First-principles data

single Mo atom on freestanding monolayer h-BN with one N vacancy | RPBE on r2SCAN+rVV10 geometries (remark: the same calculation in r2SCAN+rVV10 missed its lab check) | maximum binding energy over all sites, relative to the free atom (positive = bound) 3.27 eV | ΔE_TS for atom permeation, referenced to the gas-phase atom -0.10 eV | energy relative to an adatom on the pristine sheet at its deepest site -3.40 eV | energy at the through-sheet saddle point with respect to an adatom on the defect-free sheet -0.23 eV
a-Si3N4 with 4.3 NH2/nm² and 4.3 NH/nm², O atom (in CO2; bonded to C; accepting 2 H bonds from N) of reacted CO2 (turned into CH2NO2 (with NH2 from the slab, on Si)), coverage 0.86 per nm² | HSE06 ΔSCF on r2SCAN+rVV10 geometries (remark: its lab check passed, but had no case like this; one small patch, and a learned potential made the glass; the surface is metastable, as it has a lower form; other products may be lower) | O 1s binding energy (referenced to the vacuum level of the adsorbate-free surface, calibrated to one measured line) 536.21 eV
OH-terminated amorphous HfO2 (6.7 OH nm⁻²), reaction MoCl5 → MoCl4* + Cl* at a full inhibitor layer of ethanol (bound by EtOH + OH* → C2H5O* + H2O; 5.9 per nm²), 1.19 nm² cell, gas at 10 Pa | transition-state theory on optB88-vdW//r2SCAN+rVV10 (remark: not checked against measurements; from a constrained structure, not a true saddle; one patch of a glass that a learned potential made; with estimated vibrations) | log10 of the rate constant from the adsorbed state in s⁻¹ at 400 °C -0.9
W (110), bare, reaction [C5H14NSi]* + HfCp(OMe)3 → OMe* + [C5H14NSi]Hf(C5H5)(OMe)2* (HfCp(OMe)3 = (cyclopentadienyl)trimethoxohafnium) at a full inhibitor layer of (dimethylamino)trimethylsilane (bound by SiMe3(NMe2) → SiC5H14N* + ½ H2; 2.0 per nm²), 1.48 nm² cell, gas at 10 Pa | transition-state theory on optB88-vdW//r2SCAN+rVV10 (remark: not checked against measurements; the product can fall back, so it assumes a further step that takes 1 s; with estimated vibrations) | log10(net TOF / s⁻¹) at 150 °C, without competing reactions -25.9 | log10(net TOF / s⁻¹) at 250 °C, without competing reactions -24.3 | log10(net TOF / s⁻¹) at 350 °C, without competing reactions -23.5
wurtzite AlN with Si on 18.8% of the cation sites and compensating vacancies on 6.25% of the cation sites, stress-free, one quasi-random Al36Si9N48 cell | HSE06 | longitudinal sound velocity v_33^D 10.76 km/s
the gas-phase abstraction SiH(N(CH3)2)3 + OH → Si(N(CH3)2)3 + H2O | ωB97X-D3(BJ) | activation entropy at 298 K and 1 bar relative to the separated reactants on the doublet surface -134.1 J/(mol K) | zero-point energy correction to the activation enthalpy from separated reactants (doublet pathway) 5.7 kJ mol⁻¹
Ta–ligand bond scission (Ta((CH3)3CNH)(NH2)* → Ta(NH2)* + (CH3)3CNH*) on the N termination of ε-TaN(10-11) | harmonic transition-state theory on r2SCAN+rVV10//rev-vdW-DF2 (remark: the same calculation in rev-vdW-DF2 missed its lab check on barriers) | base-10 logarithm of the forward reaction rate constant in s⁻¹ at 200 °C 4.1 | base-10 logarithm of the forward reaction rate constant in s⁻¹ at 300 °C 5.8 | base-10 logarithm of the forward reaction rate constant in s⁻¹ at 400 °C 6.9 | log10 k_b (s⁻¹ per site, unit coverages) at 300 °C 5.6
the gas-phase dissociative ionization e⁻ + InMeI2 → InI2 + CH3⁺ + 2 e⁻ | PBE0-D3(BJ)//ωB97X-D3(BJ) (remark: not checked against measurements) | thermodynamic threshold (T = 0 K) 12.39 eV
tetragonal HfO2 in P42/nmc with non-compensating O vacancies at 4.69% of the O sites, stress-free, Hf32O61 cell | GGA-PBEsol (remark: the same calculation in r2SCAN+rVV10 missed its lab check; the cell is held, and may deform if free) | mean strain-clamped static permittivity, electronic plus ionic 77.4 | lowest principal static κ at fixed strain 19.1 | intermediate principal clamped static permittivity ε^S 101.5 | maximum principal value of the clamped static dielectric tensor (constant strain) 111.7
bare Cu(111) versus amorphous Si2N2O with 1.7 NH2, 3.4 OH and 3.4 NH per nm², initial uptake of tetrakis(ethylmethylamido)hafnium with no inhibitor, precursor at 10 Pa | transition-state theory on optB88-vdW//r2SCAN+rVV10 (no better than guessing on published processes) (remark: r2SCAN+rVV10 missed its lab check on sticking probabilities; first steps on ideal surfaces, not a film's selectivity; one patch of a glass that a learned potential made; the slab has a lower form; this approach missed its lab check on selectivity; uptake on Cu(111) may be too high; uptake on Si2N2O may be too high) | lg of the substrate-to-substrate uptake rate ratio, Cu(111) divided by Si2N2O, T = 150 °C 0.0 | lg of the substrate-to-substrate uptake rate ratio, Cu(111) divided by Si2N2O, T = 250 °C 0.0 | lg of the substrate-to-substrate uptake rate ratio, Cu(111) divided by Si2N2O, T = 350 °C -0.3
O vacancy near the interface of amorphous HfO2 on monolayer WS2, 4.2 Å into the amorphous HfO2 from interface 1, at a site bonded to 3 Hf | r2SCAN+rVV10 (remark: one site in one model; one charge is only metastable; a lower structure may be missing; the same calculation in HSE06 missed its lab check) | thermodynamic charge transition level ε(+2/+1) relative to the valence band maximum of monolayer WS2 1.95 eV | thermodynamic charge transition level ε(+2/0) relative to the valence band maximum of monolayer WS2 1.98 eV
reaction Rh(Cp)* → Rh* + (Cp)* on Si-terminated MnP-type RhSi(011) (axes b < a < c) | rev-vdW-DF2 (remark: this method missed its lab check; DFT didn't follow the whole path) | intrinsic activation energy of the surface step, from the adsorbed reactant 1.83 eV